First-principles data

1. oxygen vacancy near the a-HfO$_2$/a-InGaZn$_4$O$_7$ interface, 2.7 Å into the amorphous InGaZn4O7 from interface 1, at a site bonded to 1 Ga + 3 Zn: TASK (remark: one site in one model; the glass itself may hold the carrier; includes a wider rearrangement of the stack; not converged with the cell's size; a lower structure may be missing; the same calculation in HSE06 missed its lab check) E(+2/0) − E$_V$, with E$_V$ of amorphous InGaZn$_4$O$_7$ 2.14 eV
2. oxygen vacancy with incorporated nitrogen near the interface between amorphous Al$_2$O$_3$ and the amorphous InGaZn$_4$O$_7$ beneath it, 1.0 Å into the amorphous InGaZn4O7 from interface 1: DFT-r2SCAN (remark: one site in one model; a metastable level in HSE06; the glass itself may hold the carrier; the same calculation in HSE06 missed its lab check) E(0/-1) − E$_V$, with E$_V$ of amorphous InGaZn$_4$O$_7$ 0.55 eV